First-principles data

Li2SrSiS4 (I-42m) was studied in PBE, where its shear modulus G equals 24 GPa and its Young's modulus E equals 61 GPa. Within r2SCAN+rVV10, GdMg3 (Fm-3m) is found to have a formation enthalpy of -0.10 eV atom⁻¹. ordered Na0.5Li0.5VO2 (Amm2) was studied in r2SCAN+U, where its magnetic moment equals 0.00 μ_B/atom. Within r2SCAN+rVV10, Ba4PI4F (I222) is found to have a cell volume per atom of 40.5 Å³/atom.